MACE-MPA-0 (machine-learned potential) run on MoFe₃Te₄ in P4̄3m finished: incompressibility = 17 GPa